| Formula | Space group | Case | Functional | Remark | Result |
|---|---|---|---|---|---|
| Si(100)-(2×1) with Cl-Si-Si-Cl surface dimers (one Cl per dimer atom) | - | B2H6 adsorbed, simulation cell cross-section 1.18 nm² | optB88-vdW//r2SCAN+rVV10 | not checked against measurements | molecular adsorption energy (negative if bound) -0.25 eV |
| Cl-passivated Si(100)-2×1 surface (one Cl per dimer atom) relative to amorphous SiO2 with 4.1 OH groups per nm² | - | initial uptake of B2H6 with no inhibitor, P_prec = 10 Pa | transition-state theory on r2SCAN+rVV10 (no better than guessing on published processes) | this method missed its lab check on sticking probabilities; first steps on ideal surfaces, not a film's selectivity; one patch of a glass that a learned potential made; the limits are for a further step that takes 1 s or no time; the slab has a lower form; this approach missed its lab check on selectivity | lower limit of log10 of the uptake rate on Cl-terminated Si over that on SiO2 (400 °C) -15.0; lower limit of log10 of the uptake rate on Cl-terminated Si over that on SiO2 (500 °C) -14.7; lower limit of log10 of the uptake rate on Cl-terminated Si over that on SiO2 (600 °C) -14.6; upper limit of log10 of the uptake rate on Cl-terminated Si over that on SiO2 (400 °C) -8.0; upper limit of log10 of the uptake rate on Cl-terminated Si over that on SiO2 (500 °C) -6.9; upper limit of log10 of the uptake rate on Cl-terminated Si over that on SiO2 (600 °C) -6.0 |
| Pd | Fm-3m | C bound to a monovacancy, nearest neighbors of C: 5 Pd | RPBE on rescaled r2SCAN geometries | not checked against measurements; run without spin, though r2SCAN would give the crystal moments; a site further from the vacancy may bind it more | binding energy of interstitial C to the vacancy (positive if they attract, without zero-point energy) 0.03 eV; binding energy of interstitial C to the vacancy (positive if they attract, with zero-point energy from r2SCAN) 0.02 eV |
| the reaction Ru(C6H6)(chd)* → Ru(cyclo[CCHCHCHCHCH])(chd)* + H* on Ru(0001) precovered with 7.5 NH per nm² | - | 1.59 nm² cell, chd: 1,3-cyclohexadiene | harmonic transition-state theory on rev-vdW-DF2 | this method missed its lab check on clean surfaces' barriers; may be too fast, as any rise to the separated fragments isn't counted | log10 of the forward rate constant in s⁻¹ (200 °C) 3.4; log10 of the forward rate constant in s⁻¹ (300 °C) 4.9; log10 of the forward rate constant in s⁻¹ (400 °C) 6.0; log10 of the reaction probability per collision from the gas (300 °C, if the layer doesn't block it) -5.9 |
| Li/Sc co-doped rocksalt ZnO with 25% Li and 25% Sc on the cation sites | - | fully relaxed Zn24Li12Sc12O48 supercell, one special quasi-random structure | DFT (LDA) | not checked against measurements | lattice constant a 4.228 Å |
| Ta4N5 | I4/m | Co at the Ta position | optB86b-vdW on r2SCAN geometries | not checked against measurements | solution energy (against bulk Co and bulk Ta) 3.31 eV |
| clean TiN(100) | - | HfCl4 adsorbed on a full inhibitor layer of bis(dimethylamino)dimethylsilane (bound by SiMe2(NMe2)2 → SiC4H12N* + C2H6N*; 1.1 per nm²), less one molecule per cell,, surface cell area 1.78 nm², p = 10 Pa | transition-state theory on r2SCAN+rVV10 | not checked against measurements; with estimated vibrations | log10 of the equilibrium fractional coverage by the intact molecule, ignoring reactions (250 °C) 0.0 |
| the gas-phase ligand exchange CuCl + AlH(CH3)2 → CuH + Al(CH3)2Cl | - | - | PBE0-D3(BJ)//ωB97X-D3(BJ) | not checked against measurements | transition-state enthalpy at 298 K (relative to the separated reactants, singlet path, step 1 of 2) -133.6 kJ/mol |
| anatase TiO2 with 2 In for Ti and 1 O vacancy in 8 formula units | - | lowest arrangement found, stress-free, space group P1, the ideal anatase cell's axes a ≤ b | DFT-PBEsol | not checked against measurements; the anatase cell is probably only metastable; the anatase cell is partly reconstructed; an anion lies between two sites, so this means little; includes local shifts around the defects | mean polar displacement of Ti along a 0.038 Å; mean polar displacement of Ti along b 0.008 Å; mean polar displacement of Ti along c 0.047 Å; ionic polarization from formal charges 6.4 μC/cm² |
| PtSn4 | Ccce | r2SCAN structure, axes c < a < b | PBEsol + Boltzmann transport with a constant mean free path | not checked against measurements | transverse orbital magnetoresistance Δρ/ρ (averaged over three axes, with field times mean free path at 100 T nm) 5.7 %; transverse orbital magnetoresistance Δρ/ρ (averaged over three axes, with field times mean free path at 1000 T nm) 140 %; longitudinal orbital magnetoresistance Δρ/ρ (averaged over three axes, with field times mean free path at 100 T nm) 1.9 %; longitudinal orbital magnetoresistance Δρ/ρ (averaged over three axes, with field times mean free path at 1000 T nm) 23 % |
| 4H-SiC | - | Tc at the Si position, Si_k site, net magnetic moment 2 μB when the charge is +1 and 1 μB when it is 0 | hybrid DFT (HSE06) | such values missed their lab check | emission width at 0 K (electron capture at charge +1) 0.32 eV; emission width at 0 K (hole capture at charge 0) 0.33 eV |
| LiNbO3 | R3c | cleavage on the (01-12) plane, LiNbO3-type structure, cut between atomic planes 0.98 Å apart, with Li outermost on one side and O on the other | DFT (r2SCAN) | on a k-mesh that may miss the band edges | calculated band gap (at a rigid opening of 1.05 Å) 2.25 eV; calculated band gap (at a rigid opening of 1.4 Å) 1.86 eV; calculated band gap (at a rigid opening of 1.9 Å) 1.48 eV; calculated band gap (at a rigid opening of 2.6 Å) 1.15 eV; calculated band gap (at a rigid opening of 3.6 Å) 0.91 eV |
| B4 ZnO | - | pair made of a Zn monovacancy and Mg at the Zn position, charge +1, spin 3/2, about Cs symmetry, nucleus: O with 3 Zn at 2.00 to 2.01 Å, with the most spin, mean of 2 alike | PBEsol on HSE06 geometries | - | isotropic ¹⁷O hyperfine coupling a -5.89 MHz; axial ¹⁷O hyperfine coupling b (A∥ = a + 2b) -17.8 MHz; quadrupole coupling eQVzz/h of ¹⁷O -2.52 MHz; net spin on the atom (in its Voronoi cell) 0.431 electrons |
| CO* dissociation to C* and O* on the Rh(211) surface in the presence of preadsorbed oxygen (7.5 atoms/nm²) | - | cell cross-section 1.07 nm^2 | optB88-vdW//rev-vdW-DF2 | the same calculation in rev-vdW-DF2 missed its lab check on clean surfaces' barriers; the layer rearranges into a higher form than its reference, and a lower one may exist; the barrier may be too low, as DFT didn't follow the whole path | activation barrier from the adsorbed reactant 2.91 eV; reverse activation barrier from the separately adsorbed products 1.32 eV; energy of the transition state relative to the gas-phase reactant 1.31 eV; energy of the transition state less that on the clean surface, both relative to the gas 1.64 eV |
| amorphous In-Ga-Zn oxide (In:Ga:Zn = 3:2:1) | - | O atom (bonded to 2 In, 1 Ga and 1 Zn at 1.87 to 2.27 Å), defect-free, quenched sample 2 | r2SCAN with semicore states | such values missed their lab check; a learned potential made the glass | quadrupole coupling C_Q of ¹⁷O -1.57 MHz |
| MoSi2 | I4/mmm | freestanding 1.13-nm-thick (110)-oriented thin film, 5 atomic planes, ordered array of 5.6 N adatoms per nm² on the upper surface, at 300 K, current flow in the [1-10] direction | DFT (r2SCAN) | not checked against measurements | ballistic conductance per width (Fermi level shifted by -0.2 eV) 2.65 G₀/nm; ballistic conductance per width (Fermi level shifted by -0.1 eV) 2.57 G₀/nm; ballistic conductance per width (Fermi level shifted by +0.1 eV) 4.59 G₀/nm; ballistic conductance per width (Fermi level shifted by +0.2 eV) 5.02 G₀/nm |
| unimolecular decomposition of GaF3(g) to GaF2(g) and F(g) | - | - | B2GP-PLYP-D3(BJ)//ωB97X-D3(BJ) | not checked against measurements | bond dissociation energy at 0 K 5.14 eV |
| amorphous 2:1:1 indium-gallium-zinc oxide | - | O atom (of a hydroxyl; neighbours In at 2.24 Å (which has 5 O), In at 2.35 Å (6 O), In at 2.48 Å (4 O); H at 0.968 Å; 0.97 Å from the defect) at interstitial H (charge -1; as a hydroxyl; nearest metals In at 2.7 Å, In at 2.8 Å, In at 2.9 Å, Ga at 2.9 Å and Ga at 2.9 Å) | DFT (r2SCAN) | not checked against measurements; a learned potential made the glass; metals trap two of the electrons, and in HSE06 such forms are almost never as stable as charge +1; includes a lasting rearrangement of the glass; without the cell's charged background, about 0.2 eV higher per unit of positive charge; with the core hole its sign may differ | initial-state O 1s binding-energy shift (relative to its element's mean in the defect-free film) 1.02 eV; initial-state O 1s binding-energy shift (relative to the same atom without the defect) 1.46 eV |
| H⁺ fragment ion production via e⁻ + SiH(CF3) → Si(CF3) + H⁺ + 2e⁻ in the gas phase | - | - | ωB97M-V//ωB97X-D3(BJ) | not checked against measurements | thermochemical threshold energy at 0 K 16.76 eV |
| Nb(CH2)(CH3)2Cl2(ads) → Nb(CH3)2Cl2(ads) + CH2(ads) on NbSi2(10-12) with Si termination | - | - | optB88-vdW//rev-vdW-DF2 | the same calculation in rev-vdW-DF2 missed its lab check; a bond is so stretched that an adsorbate may be little more than its pieces; the barrier may be far too high, as the path may not begin at the reactant's lowest pose | activation barrier from the adsorbed reactant 1.15 eV |
| gallium zinc oxide (amorphous, 1 Ga per 2 Zn) | - | Zn atom (bonded to 4 O at 1.94 to 2.47 Å), non-defective cell, melt-quench realization 2 | DFT (r2SCAN) | such values missed their lab check; a learned potential made the glass | quadrupole coupling C_Q of ⁶⁷Zn 38.9 MHz; field-gradient asymmetry η 0.68 |
| CuAl2 | I4/mcm | Mg at the Cu position, rich limits from the elemental reference phases or the onset of spontaneous vacancy formation, neglecting secondary compound phases | optB86b-vdW on r2SCAN geometries | not checked against measurements | solution energy (Cu-rich, Mg from bulk Mg) 1.48 eV; solution energy (Al-rich, Mg from bulk Mg) 1.00 eV |
| a-InGaZnO4, surface OH number density = 6.9 per nm² | - | etch step HF(g) → F (on 1 In) + H (on 1 O) (HF splitting its H-F bond, starting over Zn and O), 1.16 nm^2 surface supercell | rev-vdW-DF2//r2SCAN+rVV10 | not checked against measurements; one patch of a glass that a learned potential made; the surface is metastable, as it has a lower form | adsorption energy before reaction (negative if bound) -0.77 eV; reaction energy (from the separated reactants to the product) -0.73 eV |
| wurtzite GaN with Ca on 4.17% of the cation sites and Hf on 4.17% of the cation sites | - | stress-free, one quasi-random Ga44Ca2Hf2N48 cell, single domain | DFT (LDA) | the same calculation in r2SCAN+rVV10 missed its lab check | piezoelectric constant d33 4.2 pm/V; piezoelectric constant d31 -2.0 pm/V; piezoelectric constant d15 -3.7 pm/V; piezoelectric constant d33,f of a clamped film (along c) 2.95 pm/V |
| bare m-HfO2(-111) surface | - | F atom (bonded to 2 Hf of the surface) of reacted NF3 (split into NO (with O from the slab, with no bond to the surface) and 3 × F (on Hf)), adsorbate coverage of 0.76 per nm² | r2SCAN ΔSCF on r2SCAN+rVV10 geometries | its lab check passed, but had no case like this; other products may be lower | core-level F 1s binding energy (from the vacuum level of the adsorbate-free surface, calibrated to one measured line) 690.41 eV |
| amorphous Si2N2O surface model with NH2, OH and NH groups at respective areal densities of 1.7, 3.4 and 3.4 nm⁻² | - | reaction O-H* + Si2H6 → O-SiH3* + SiH4, simulation cell cross-section 1.18 nm² | ωB97M-V//r2SCAN+rVV10 | r2SCAN+rVV10 missed its lab check on barriers; its edge-sharing tetrahedra may be unusually reactive; one patch of a glass that a learned potential made; the slab has a lower form | activation barrier (from the adsorbed state) 1.79 eV; transition-state energy (relative to the separated reactants) 1.24 eV |
| Ge-I | - | interstitial O, at the measured lattice, charge 0, C1 but nearly C2 symmetry, local vibrational mode: the highest of 2, an asymmetric Ge-O-Ge stretch | DFT (r2SCAN) | - | share of the mode's kinetic energy (on the defect's O) 0.91; share of the mode's kinetic energy (on a Ge 1.77 Å from the defect's O, the higher in share of 2 such) 0.04; share of the mode's kinetic energy (on a Ge 1.77 Å from the defect's O, the lower in share of 2 such) 0.04; angle of the motion from a ⟨111⟩ direction (for the defect's O) 0 degrees |
| F interstitial in amorphous In-Ga-Zn-O (In:Ga:Zn = 10:1:1) | - | fluoride site at q = -1, bond lengths F–Zn 2.10 Å, F–In 2.17 and 2.35 Å, Fermi level at the CBM, relative to ½F2 | DD-PBE0 | a learned potential made the glass; not checked against measurements; one site in one model | formation energy (charge -1) -3.10 eV |
| pseudomorphic Ni film on Pd(110) | - | - | r2SCAN+rVV10 | this method missed its lab check on wetting; the slab's magnetism may be an artefact; two layers have merged into one denser, buckled layer | energy per atom to add monolayer 3 from the unstrained bulk metal -0.08 eV |
| hydroxylated alpha-Al2O3 (0001) surface with 15.3 bridging OH groups per square nanometre | - | reaction O-H* + Si2H6 → O-SiH3* + SiH4 (first ligand exchange), periodic surface cell, 1.37 nm² | r2SCAN+rVV10 | - | zero-point correction to the activation barrier (from the adsorbed state) -0.05 eV; zero-point correction to the transition-state energy (relative to the separated reactants) -0.01 eV; zero-point correction to the adsorption energy before reaction 0.04 eV; zero-point correction to the reaction energy (from the separated reactants to the separated products) -0.09 eV |
| clean copper (111) surface | - | reaction [C3H6Cl2Si]H* + RuO4 → [C3H6Cl2Si]ORuO2(OH)* at a full inhibitor layer of trichloro(propyl)silane (bound by Si(nPr)Cl3 → SiC3H7Cl2* + Cl*; 2.0 per nm²), surface cell area 1.48 nm², p = 10 Pa | transition-state theory on r2SCAN+rVV10 | not checked against measurements; an unconfirmed saddle; the product can fall back, so it assumes a further step that takes 1 s; with estimated vibrations | log10 of the net rate per site in s⁻¹, ignoring competing reactions (150 °C) -5.9; log10 of the net rate per site in s⁻¹, ignoring competing reactions (250 °C) -5.0; log10 of the net rate per site in s⁻¹, ignoring competing reactions (350 °C) -5.9 |
| breakup of the free negative ion GeF3Cl⁻ into GeF3⁻ and Cl fragments | - | - | ωB97M-V//ωB97X-D3(BJ) | not checked against measurements | dissociation energy at 0 K 1.88 eV |